Simulation summary

MoS2 (2H polytype, P63/mmc) containing 3.7×10²⁰ Zr atoms per cm³ on 2% of its Mo lattice sites, layered bulk, neutral dopants in a periodic supercell, undoped r2SCAN+rVV10 lattice parameters, without SOC | LAK on r²SCAN+rVV10 geometries (remark: not checked against measurements; its carriers just fill a band of the ordered array, and might be free in a random alloy) | shift on doping of the lowest level into which the conduction band edge splits 0.014 eV | spectral weight of the lowest level into which the conduction band edge splits 82 % | shift on doping of the second-lowest level into which the conduction band edge splits 0.067 eV | spectral weight of the second-lowest level into which the conduction band edge splits 15 %